DFT results

With HSE06 hybrid DFT, we obtain for 3R-LaCuO₂ a calculated band gap of 3.91 eV. With r2SCAN meta-GGA, we obtain for Ni2Pt [I41/amd] a volume of 12.3 Å³ per atom. Calculations on AgCd2AlS4 [Pmn21] with HSE06 hybrid DFT yield a calculated least direct gap of 2.63 eV, a calculated band gap with spin-orbit coupling of 2.62 eV, a density of 4.32 g/cm³ and an energy above competing phases of -3 meV/atom. With r2SCAN meta-GGA, we obtain for cubic Ru₂AlGe [No. 225] a volume of 13.3 Å³ per atom. Calculations on orthorhombic C₂N₂ (dicyanogen) [No. 61] with HSE06 hybrid DFT yield a calculated band gap of 6.23 eV. With r2SCANh, we obtain for monoclinic Ba₈Ca₈La₈Bi₇SbO₄₈ [No. 12] a formation energy of -2.64 eV per atom. Calculations on tetragonal AcSi₂ [No. 141] with r2SCAN meta-GGA yield a magnetic moment of 0.00 μB per atom. Calculations on the (0 1 0) face of orthorhombic bismuth niobate with r2SCAN+rVV10 yield a surface energy of 0.88 J/m².